First-principles data

We ran r2SCAN+rVV10 on polar orthorhombic (Pca21) Hf0.25Zr0.75O2 with Y on 12.5% of the cation sites and compensating vacancies on 3.12% of the O sites (stress-free, one quasi-random Zr21Hf7Y4O62 cell) (remark: a more distorted form of the stress-free polar phase is lower) and found that its effective coordination number (ECN) of Y is 6.6, its mean interatomic distance from Y to its bonded neighbors is 2.266 Å, its effective coordination number (ECN) of Zr is 6.5, its mean interatomic distance from Zr to its bonded neighbors is 2.141 Å, its effective coordination number (ECN) of Hf is 6.6 and its mean interatomic distance from Hf to its bonded neighbors is 2.128 Å.

We ran r2SCAN+rVV10 on polar orthorhombic (Pca21) ZrO2 with Y on 12.5% of the cation sites and Ta on 12.5% of the cation sites (fully relaxed Zr24Y4Ta4O64 supercell, one special quasi-random structure) and found that its effective coordination number (ECN) of Y is 6.7, its mean interatomic distance from Y to its bonded neighbors is 2.260 Å, its effective coordination number (ECN) of Zr is 6.7, its mean interatomic distance from Zr to its bonded neighbors is 2.147 Å, its effective coordination number (ECN) of Ta is 6.4 and its mean interatomic distance from Ta to its bonded neighbors is 2.037 Å.

When antipolar orthorhombic (Pbca) ZrO2 with Y on 6.25% of the cation sites and compensating vacancies on 1.56% of the O sites, with the dopants filling adjacent cation planes in turn, normal to the polar phase's b axis (unstrained Zr30Y2O63 supercell) is calculated with r2SCAN+rVV10, the effective coordination number (ECN) of Y is 6.4, the mean interatomic distance from Y to its bonded neighbors is 2.262 Å, the effective coordination number (ECN) of Zr is 6.7, the mean interatomic distance from Zr to its bonded neighbors is 2.147 Å, the effective coordination number (ECN) of O is 3.4 and the mean interatomic distance from O to its bonded neighbors is 2.149 Å.

When Pca2₁ ZrO2 with 12.5% Y on cation sites, compensated by vacancies on 3.12% of O sites ((111) thin film under +2% biaxial strain, one quasirandom Zr28Y4O62 supercell) is calculated with r2SCAN+rVV10 (remark: the polar phase is strongly distorted; a more distorted form of the stress-free polar phase is lower), the effective coordination number (ECN) of Y is 6.8, the mean interatomic distance from Y to its bonded neighbors is 2.313 Å, the effective coordination number (ECN) of Zr is 6.3, the mean interatomic distance from Zr to its bonded neighbors is 2.142 Å, the effective coordination number (ECN) of O is 3.3 and the mean interatomic distance from O to its bonded neighbors is 2.157 Å.